{"formula": "Cu3TaTe4", "sg": "P-43m", "case": "N on Te's site", "xc": "r²SCAN+rVV10 with HSE06 band edges", "transition level above valence band (0/-1) [eV]": 0.19, "transition level below conduction band (0/-1) [eV]": 1.52}
{"formula": "LaBiAl2O6 (130) surface", "sg": "No. 44", "case": "terminated by half a plane of LaO over O", "xc": "r²SCAN", "outer atoms move out from slab middle (O) [Å]": -0.06, "outer atoms move out from slab middle (La) [Å]": -0.19}
{"formula": "YPSe3S", "sg": "P-1", "case": "(001) surface, ending in Se over SeS, from the bulk band edges", "xc": "HSE06", "electron affinity [eV]": 4.2}
{"formula": "MoSeTe", "sg": "P63/mmc", "case": "random alloy", "xc": "r²SCAN+rVV10", "mean nearest neighbour distances (Mo–Se) [Å]": 2.54, "mean nearest neighbour distances (Mo–Te) [Å]": 2.71}
{"formula": "gadolinium pyrosilicate (001) surface", "sg": "No. 2", "case": "terminated by O over O and O", "xc": "r²SCAN", "surface energy [J/m2]": 1.1}
{"formula": "β-germanium disulfide", "case": "substitutional Cl impurity at the S site, crystallographic site 4e, x/a = 0.22, y/b = 0.04, z/c = 0.38", "xc": "r²SCAN+rVV10 with HSE06 band edges", "unpaired electrons (charge +1)": 0.00, "unpaired electrons (charge 0)": 1, "unpaired electrons (charge -1)": 0.00}
{"formula": "Lu2WO6", "sg": "P212121", "case": "interstitial O, in the growth that favours it most", "xc": "r²SCAN with HSE06 band edges", "formation energy with Fermi level in mid gap [eV]": 2.29}
{"formula": "GaAl2P3 (33-1) surface", "sg": "No. 9", "case": "terminated by GaAl2P3 over GaAl2P3, from the bulk band edges", "xc": "r²SCAN", "ionization energy [eV]": 5.8}